Computed values

Compound & Space group & Case & Method & Result & observed \\
\hline
Y2Sc2InN5 & R3m & - & r²SCAN & calculated smallest direct gap 1.591 eV & - \\
HgSnSe & P3m1 & - & optPBE-vdW & calculated smallest direct gap 0.993 eV & - \\
monoclinic CdHgSeTe & Pm, #6 & +1.6% axial strain in the [001] direction & HSE & calculated smallest direct gap 0.488 eV; energy relative to the unstrained cell 1.165 meV/atom; uniaxial stress, positive in tension 0.733 GPa & - \\
rhombohedral BaSnTe2 & R-3m, #166 & - & PBEsol+SOC & calculated smallest direct gap 0.978 eV & - \\
orthorhombic Al2In2PAsSb2 & Fmm2, #42 & - & HISS & calculated smallest direct gap 1.206 eV & - \\
hexagonal Al5C3N & P63mc, #186 & under biaxial strain of -1.5% in the (10-10) plane & LDA & calculated smallest direct gap 1.456 eV & - \\
monoclinic MgZnPb2Br8 & C2/m, #12 & - & HSE06+D3(BJ) & calculated smallest direct gap 3.929 eV & - \\
cubic FrCsAgGaCl6 & F-43m, #216 & lattice parameters set to FrCsAgInCl6 values & HSE & calculated smallest direct gap 2.550 eV & - \\
monoclinic InSe & C2/m, #12 & - & DSH & calculated smallest direct gap 2.221 eV & InSe (rhombohedral, R3m): smallest direct gap 1.35 eV \\
rhombohedral Y2LuAlO6 & R-3, #148 & under biaxial strain of -2% in the (10-10) plane & r²SCAN & calculated smallest direct gap 4.606 eV & - \\
BaS2 & I4/mcm & +1.5% biaxial strain in the (001) plane, other dimensions held & GGA-PBEsol & calculated smallest direct gap 1.703 eV & - \\
trigonal NaIrS2 & P3m1, #156 & - & rSCAN & calculated smallest direct gap 1.459 eV & - \\
stannite Cu2HgSiTe4 & I-42m & +1.6% uniaxial strain along [100], other dimensions held & HSE & calculated smallest direct gap 0.754 eV & - \\
SrLaAgSe3 & Cmcm & - & HSE & calculated smallest direct gap 2.576 eV & - \\
monoclinic W4SeTe7 & Cm, #8 & +0.8% axial strain in the [001] direction & HSE & calculated smallest direct gap 1.220 eV & - \\
monoclinic ThSe2Cl2 & C2/m, #12 & under biaxial strain of -3% in the (001) plane & N12 & calculated smallest direct gap 1.278 eV & - \\